alpha-ScHO2 by HSE06 hybrid DFT -> calculated widest gap near the Fermi level 6.521 eV, calculated gap between filled and empty levels 6.521 eV
Hf3ZrCN3 (I4mm), neutral Vac_C, pure-element reservoirs, 32-atom supercell by DFT (PBE) -> formation energy 2.04 eV
ruthenium zinc boride (RuZnB4) (Pmm2), (110) face, film thickness 9.8 Å by DFT (PBEsol) -> density of states within about 0.2 eV of the Fermi level 0.252 states/eV per atom
alpha-Zr (P63/mmc), Nb_Zr, sublattice concentration 1/36 by DFT-LDA -> density of states within about 0.4 eV of the Fermi level 1.124 states/eV per atom
Al3As2Sb (P3m1), (11-20) surface, 6.2 Å film by HSE06@PBE -> ionization energy 5.48 eV
VGeO4(010) slab (Cmmm), film thickness 6.4 Å by MACE-MPA-0 (machine-learned potential) -> surface energy 0.43 J/m²
BiSbSeTe2, Mg substituting for Bi in a sheet, 1 in 4 by DFT (PBE) (remark: doubtful) -> work function 5.18 eV
L12 TaCo3(111) slab, film thickness 6.2 Å by DFT (PBE) (remark: doubtful: it includes the strain energy of another functional's geometry) -> surface energy 2.80 J/m²
intermetallic BaFeNiAl9 (P-6m2) by DFT (PBEsol) -> lattice constant a 7.894 Å, lattice constant c 3.939 Å
magnesium tin sulfide (MgSnS2) (P4/mmm), (110) face, film thickness 11.2 Å by DFT (PBE) -> mean distance to the nearest neighbour 2.599 Å, distance between the film's outermost nuclei 8.690 Å, shortest distance between two atoms 2.496 Å
Al2GaP2As(11-20) slab (P3m1), film thickness 3.9 Å by optB88-vdW -> electron affinity 3.84 eV
N-melilite (Y2Si3N4O3) by DFT (PBE) -> formation energy -2.10 eV per atom
MgGeTi2O6, 2D form by DFT (PBE) (remark: doubtful) -> ionization energy 6.64 eV
MgCd2C3N6 (C2/m) by DFT-LDA -> electron effective mass 0.85 electron masses
RuNiSi4 (P4/mmm), (101) surface, 9.6 Å film by PW91 -> density of states within about 0.2 eV of the Fermi level 0.542 states/eV per atom
CuAl2-type CrSb2 (I4/mcm), (101) surface, 8.6 Å film by DFT (PBE) -> work function 4.34 eV
TaNbAsP (Pc) by DFT (PBE) (remark: without LO-TO splitting) -> highest zone-center phonon 369 cm⁻¹
cadmium mercury zinc sulfide (CdHgZn3S5) (R3m), (11-20) face, film thickness 5.9 Å by DFT (PBEsol) -> electron affinity 4.07 eV
vanadium titanium oxide (VTiO4) (Cmmm), (100) face, film thickness 13.0 Å by MACE-MPA-0 (machine-learned potential) -> surface energy 0.24 J/m²
NbSiC2 (P3m1) by DFT (PBE) -> density of states within about 0.4 eV of the Fermi level 0.284 states/eV per atom
intermetallic AuCuSn2(001) slab (Pnnm), film thickness 8.7 Å by DFT (PBE) -> density of states within about 0.2 eV of the Fermi level 0.377 states/eV per atom
indium aluminum gallium oxide (InAl2GaO6) (Cm) by MACE-MPA-0 (machine-learned potential) -> bulk modulus 152 GPa
Ti6CN5 (C2/m) by BLYP (remark: doubtful: it includes the strain energy of another functional's geometry) -> formation energy -1.56 eV per atom
lithium bismuth niobium oxide (Li2BiNbO6) (R-3), (11-20) face, film thickness 5.3 Å by DFT (PBE) -> electron affinity 5.62 eV